TlOCl, 2D sheet by HSE06 -> ionization potential (IP) 8.41 eV
(100) HgSe surface (space group Pmmn, #59), 4.3 Å thick by HSE06 -> ionization potential (IP) 6.02 eV [measured: HgSe (F-43m): ionisation energy 5.8 eV (photoelectric threshold)]
(010) SnHgAg2S3Te surface (space group Cm, #8), 12.3 Å thick by HSE06 -> ionization potential (IP) 6.45 eV
SrGe2I6, Va_{I}^{0} center (next to 1 Ge and 2 Sr) in a sheet, 27-atom supercell by HSE06 (remark: doubtful) -> ionization potential (IP) 5.15 eV
BiSbSeTe2 (space group Cm, #8), 2D sheet, 1L by rev-vdW-DF2 (remark: doubtful) -> ionization potential (IP) 5.79 eV
CdSnWO6 (space group P42nm), (100) surface, 9.7 Å film by PBEsol -> ionization potential (IP) 7.57 eV
CaI2 (space group R-3m, #166), 2D sheet, 2-layer stack by PBEsol -> ionization potential (IP) 6.73 eV
(110) ZnPo surface (space group F-43m, #216), 15.5 Å thick by optB86b-vdW -> ionization potential (IP) 4.81 eV
(10-10) Cd6SSe5 surface (space group P31m, #157), 12.8 Å thick by HSE06 -> ionization potential (IP) 6.39 eV
AgGaP2Se6 (space group P-31c), sheet, 2 layers by r²SCAN+D3(BJ) -> ionization potential (IP) 5.60 eV
(100) HgCd2Te3 surface (space group Imm2, #44), 9.2 Å thick by HSE12 -> ionization potential (IP) 5.80 eV
Sc2InGa2N5 (space group C2/m), (100) surface, 10.4 Å film by r²SCAN -> ionization potential (IP) 4.98 eV
(010) Ga2In2BAs5 surface (space group Cm, #8), 7.9 Å thick by PBEsol -> ionization potential (IP) 4.91 eV
CaCuBi (space group F-43m), (110) surface, 4.7 Å film by HSE06 -> ionization potential (IP) 3.00 eV
InAl3P2Sb2 (space group P3m1), (11-20) surface, 6.3 Å film by HSE06 -> ionization potential (IP) 5.54 eV
(11-20) K6O2Se surface (space group P-31m, #162), 13.8 Å thick by r²SCAN -> ionization potential (IP) 2.02 eV